With PBEsol ΔSCF on r²SCAN+rVV10 geometries, we obtain for an Al atom (bonded to O and 2 C, and to F of the surface) of intact adsorbed AlMe2(OiPr) on β-Si3N4 (0001) covered by 6.0 F and 6.0 NH per square nanometre (adsorbed at an areal density of 0.67/nm²) (remark: not checked against measurements; at best metastable, as a reacted form is lower) a ΔBE(Al 2p3/2) vs. Al bonded to O and 2 C in AlMe2(OiPr) gas of -1.00 eV.
Calculations on the decomposition of surface-bound SiH4 to surface-bound SiH3 and H on Si-terminated CoSi2(111) bearing a Cp precoverage of 4.0 per nm² (surface cell area 1.49 nm²) with optB88-vdW//rev-vdW-DF2 (remark: the same calculation in rev-vdW-DF2 missed its lab check on clean surfaces' barriers; the layer has a lower arrangement that the search missed; the barrier may be too high, as the path starts above the reactants' lowest state; the saddle has no imaginary mode on a rigid slab; the layer rearranges into a higher form than its reference, and a lower one may exist; DFT didn't follow the whole path) yield an intrinsic activation energy of the surface step, from the adsorbed reactant of 0.48 eV and an apparent activation energy relative to the gas-phase reactant of 0.13 eV.
Calculations on the reaction Ir(CH2CHCH2)3* → Ir(CH2CHCH2)2* + CH2CHCH2* on Ir(211) precovered with 7.7 NH per nm² (1.82 nm² cell) with harmonic transition-state theory on RPBE//rev-vdW-DF2 (remark: may be too fast, as any rise to the separated fragments isn't counted; the reactant is unbound in this method, so this means little) yield a log10 kf(200 °C) in s⁻¹ of 5.9, a log10 kf(300 °C) in s⁻¹ of 7.1 and a log10 kf(400 °C) in s⁻¹ of 8.0.
Calculations on SiMe3(NMe2) adsorbed on bare diamond(100), with symmetric dimers (2×1) (associative (non-dissociative) adsorption at 0.99 nm⁻²) with r²SCAN+rVV10 (remark: this method missed its lab check; a lower magnetic state wasn't used; at best metastable, as a reacted form is lower in r2SCAN+rVV10) yield an E_slab+ads − E_slab − E_ads,free of -0.63 eV.
With DD-r²SCAN, we obtain for N incorporated on the O sublattice paired with Zr incorporated on the La sublattice in hexagonal La2O3 [P-3m1] (lowest formation energy configuration for each q) (remark: not checked against measurements) an algebraically smallest eigenvalue of Pij, the elastic dipole tensor, in the 0 charge state (positive if the crystal expands) of -5.1 eV, an intermediate eigenvalue of the elastic dipole tensor in charge state 0 (positive for lattice expansion) of -5.1 eV and a largest eigenvalue of the defect force-dipole tensor at charge 0 (positive when the defect expands the lattice) of -1.5 eV.
Calculations on the elementary step AlCl3* → AlCl2* + Cl* on RhAl(110) (Al/Rh termination, CH2CHCH2 precoverage 3.0 nm⁻²) (surface cell area 1.01 nm²) with optB88-vdW//rev-vdW-DF2 (remark: the same calculation in rev-vdW-DF2 missed its lab check on clean surfaces' barriers; the clean surface's value is doubtful) yield a change in transition-state energy from the clean surface, with both energies relative to the gas of 0.31 eV.
With r²SCAN+rVV10, we obtain for one H2 molecule in amorphous ZrSiO4 (at one cell's bottleneck, in a ring of 5 Zr, 4 Si and 9 O atoms, centred 2.04 Å from the nearest atom of the undisturbed glass, closest contact H to O 2.17 Å) (remark: not checked against measurements; a learned potential made the glass) a gas permeation barrier, taken as the maximum insertion energy along the easiest path through the glass with respect to the free gas of 0.67 eV, a diffusion energy barrier ΔE_diff (top of the easiest pathway through the glass, with the lowest-energy site as zero) of 0.76 eV and a zero-point contribution to the permeation barrier of 0.15 eV.
With r²SCAN molecular dynamics, we obtain for the recoil ejection of In from the surface of clean In0.5Ga0.5As(110) (cell 1.46 nm², 0 K, In lying 0.71 Å below the highest atom (3 In-As bonds to the surface) recoiling with 9.646 eV at 50° from the outward normal, azimuth random and open, single trajectory) (remark: may be off, as the trajectory didn't conserve energy well) a magnetization integrated over the atomic spheres of the In at 21.21 fs of 0.00 Bohr magnetons, a magnetization integrated over the atomic spheres of the In at 40.77 fs of 0.17 Bohr magnetons, a magnetization integrated over the atomic spheres of the In at 63.86 fs of 0.05 Bohr magnetons, a magnetization integrated over the atomic spheres of the In at 87.7 fs of 0.01 Bohr magnetons, a magnetization integrated over the atomic spheres of the In at 114.83 fs of 0.00 Bohr magnetons and a magnetization integrated over the atomic spheres of the In at 139.7 fs of 0.00 Bohr magnetons.
With r2SCAN meta-GGA, we obtain for an O atom (bonded to 1 In and 2 Zn; 2.89 Å from the defect) at interstitial H (charge +1; as a hydroxyl; nearest metals Zn at 2.5 Å, Zn at 2.5 Å, In at 2.7 Å, In at 2.7 Å and In at 2.7 Å) in amorphous In-Ga-Zn oxide (In:Ga:Zn = 1:1:2) (remark: not checked against measurements; a learned potential made the glass; includes a lasting rearrangement of the glass; without the cell's charged background, about 0.2 eV higher per unit of positive charge; with the core hole its sign may differ) an initial-state oxygen 1s core-electron binding energy minus its mean value in the film without defects of -0.41 eV and an initial-state ΔBE(O 1s) vs. the same atom without the defect of 0.15 eV.
With ωB97M-V//ωB97X-D3(BJ), we obtain for gaseous CoCp(PF3) (name: (cyclopentadienyl)(trifluorophosphine)cobalt) a weight of Co-centered 3d orbitals in the vertical-ionization hole orbital of 93 %, a weight of C-centered 2p orbitals in the vertical-ionization hole orbital of 4 % and an RMS radius of the orbital vacated by vertical ionization of 0.9 Å.
Calculations on interstitial H near the HfO2/GaN(0001) interface (in GaN, 2.5 Å from the Ga-face GaN(0001)/HfO2 interface (no. 1), bonded to 1 N for q = +1 and 3 Ga for q = -1) with HSE06 hybrid DFT (remark: one site in one model; a metastable level; this method missed its lab check) yield an energy of the 0/-1 transition level relative to the valence-band edge of GaN of 1.90 eV, a depth of the (0/-1) level below the GaN conduction band minimum of 1.31 eV, a thermodynamic charge-state transition energy (0/-1) measured from the valence band top of amorphous HfO2 of 2.98 eV and a (0/-1) charge transition level below the CBM of amorphous HfO2 of 2.58 eV.
With HSE06 hybrid DFT, we obtain for N incorporated on the O sublattice paired with Nb incorporated on the Hf sublattice in m-HfO2 (+1 charge state, spin-1/2, at the O site with 3 Hf neighbors at an average distance of 2.08 Å, near-C1 symmetry) (remark: this charge is never the stable one) a total net spin on hafnium atoms of 0.00 electrons, a total net spin on nitrogen atoms of 0.83 electrons, a total net spin on niobium atoms of -0.02 electrons and a total net spin on oxygen atoms of 0.19 electrons.